DFT (PBEsol) predicts that tetragonal BeCuAuSiSe4 (I-4) (remark: doubtful: the cell and its end members may not have kept one structure) has a mixing energy relative to BeCu2SiSe4 and BeAu2SiSe4 in the I-42m structure of 5.149 meV atom⁻¹.